With optB86b-vdW, we obtain for 4L-WSe2 (AbA CaC AcA CbC) (site letters run upward through the stack, cations lowercase and anions uppercase) (remark: not checked against measurements; sensitive to the choice of valence shells) an interlayer binding energy per van der Waals gap of 24.99 meV/Å^2.
Calculations on a 4-layer MoS2 slab with the stacking sequence AbA-BaB-AbA-BaB (site letters run upward through the stack, cations lowercase and anions uppercase) with optB86b-vdW (remark: not checked against measurements; this method probably binds layers somewhat too strongly) yield an interlayer binding energy per van der Waals gap of 25.33 meV/Å^2.